Computed values

Crystal & Space group & Theory & Energy of formation [eV per atom] \\
\hline
niobium titanium silicide NbTiSi & P$\bar{6}$2m & PET-OMat-S (machine-learned potential) & -0.69 \\
Cd$_3$PbSn$_2$Se$_4$Te$_2$ & C2 & PET-OMat-S (machine-learned potential) & -0.41 \\